Computed values

r²SCAN, with independent particles run on ThCr2Si2-type SrPd2Sb2 (I4/mmm) finished: extinction coefficient k of the film at 365 nm = 1.89, n_film(365 nm) = 1.91
DFT-r2SCAN run on beta-FeB (Pnma), (211) surface finished: work function = 4.80 eV [lab value: FeB (Pnma): work function = 3.6 eV]
DFT-r2SCAN run on Cu2CdSiS4 (I-42m) finished: electronic part of the relative permittivity (ε_el) = 6.80, lowest Γ-point optical vibrational wavenumber = 60 cm-1, highest optical phonon frequency for q → 0 including the nonanalytic term = 535 cm-1
DFT-r2SCAN run on YNi₃Si₂ (C2/m, No. 12) finished: G-modulus = 83 GPa, E = 212 GPa
r²SCANh run on Nd₃GaO₆ (Cmc2₁, No. 36) finished: E_f = -3.33 eV atom⁻¹
DFT-r2SCAN run on ZnSiAsP (I2₁2₁2₁, No. 24) finished: E_f = -0.33 eV atom⁻¹
DFT-r2SCAN run on CdI2-type palladium ditelluride finished: total magnetic moment per atom = 0.00 Bohr magnetons per atom
DFT-r2SCAN run on rock-salt calcium telluride(100) finished: surface formation energy = 0.35 J m-2
DFT-r2SCAN run on ZrCu5 (F-43m), (111) surface finished: surface formation energy = 1.75 J m-2
Boltzmann equation in PET-OMat, on a structure that the potential relaxed and DFT didn't run on huntite-type neodymium ferroborate, temperature: 300 (remark: without scattering by spins) finished: MLIP-based phonon thermal conductivity in the b direction at 300 K from Boltzmann transport theory = 3.79 W/m-K, lattice thermal conductivity κ_L in the c direction at 300 K from the phonon BTE with a machine learning interatomic potential = 4.81 W/m-K
Boltzmann equation in r²SCAN run on AlN (aluminum nitride) (Fm3̄m, No. 225) finished: coherence fraction κ_C/(κ_P + κ_C) at 300 K from r2SCAN BTE calculations = 0.81 %, max-to-min anisotropy ratio of the phonon thermal conductivity at 300 K from r²SCAN BTE calculations = 1.00, lowest principal lattice thermal conductivity at 300 K from the phonon Boltzmann equation with r2SCAN force constants = 75.33 W/m-K, average phonon broadening relative to mode frequency at 300 K from the BTE with the r2SCAN functional = 0.81 %, orientationally averaged κ_lat at 300 K from r2SCAN = 75.33 W/m-K [lab value: AlN (2H, P63mc): thermal conductivity = 2.85 W/(cm K)]
MPB, on r²SCAN with the gap of HSE06 run on monoclinic yttrium niobate finished: minimum pitch between two waveguides at 450 nm = 676 nm